Calculated properties

AlLi₂H₅ (space group P4/mmm); optB88-vdW; electron effective mass m* 0.63 mₑ
C₁₀H₁₀Ru (space group Pnma), +3% shear strain between [100] and [001]; optB88-vdW; electron effective mass m* 1.38 mₑ
carbon disulfide (CS₂) (space group Pbcn), at 1 GPa; HSE06+D3; electron effective mass m* 1.16 mₑ
AgSeO₂F (space group P2₁/m); PBEsol; electron effective mass m* 0.68 mₑ
C₆H₁₂O₆Re₂S₂ (space group P1̄), at 8 GPa; HSE06; electron effective mass m* 2.04 mₑ
Tl₂PbCaSe₂Cl₂ (space group R3m); r²SCAN+rVV10; electron effective mass m* 0.53 mₑ
C₉Cl₅N (space group P1̄); r2SCAN (remark: doubtful); electron effective mass m* 3.17 mₑ
double perovskite NbCoSr₂O₆ (space group Fm3̄m); r2SCAN (remark: doubtful); electron effective mass m* 0.50 mₑ
aluminum monotelluride (AlTe) (space group C2/m), on the lattice of GaTe; rev-vdW-DF2 (remark: doubtful); electron effective mass m* 0.38 mₑ
Mg₂SrSb₂O₈ (space group P3̄); PBEsol+D3(BJ); electron effective mass m* 0.46 mₑ
Ge₄RuP₄ (space group P1), -1.5% uniaxial strain along [100]; MVS (remark: doubtful); electron effective mass m* 0.27 mₑ
tungsten thiotetrabromide (WSBr₄) (space group P1̄); LDA; electron effective mass m* 4.38 mₑ
C₈H₇BrO₂ (space group P1̄), -2% biaxial strain in the (001) plane; rVV10 (remark: doubtful); electron effective mass m* 6.15 mₑ
PbMg₃SrN₄ (space group Cm); r2SCAN; electron effective mass m* 0.16 mₑ
Cs2K2HfS4 (space group C222); HSE06; electron effective mass m* 0.55 mₑ
AlGa₃Se₂S₂ (space group P3m1), +2.4% uniaxial strain along [1-100]; rev-vdW-DF2 (remark: doubtful); electron effective mass m* 0.16 mₑ